Task: estimate the transition-state theory on r2SCAN+rVV10 result for a single W adatom on the Cu(111) surface whose outermost layer is one-quarter Ga (remark: not checked against measurements; functionals disagree on its spin; the added element's arrangement is assumed; only a scale, as the barrier is under 3 kT).
Answer: Γ_hop per path in the easiest direction at 250 °C 7.7e+10 s⁻¹ and Γ_hop per path in the easiest direction at 400 °C 1.4e+11 s⁻¹